DFT results

With LDA, we obtain for a substitutional sulfur impurity at the arsenic site (site 1 of 3) in In₂Ga₃As₃Sb₂ (R3m, No. 160) (doped with 16.7% sulfur) a unit-cell parameter a of 4.238 Å, a unit-cell edge length c of 51.36 Å, an average bond length at the dopant site (4 nearest neighbors) of 2.505 Å and a volumetric strain based on volume per atom of 0.238 %.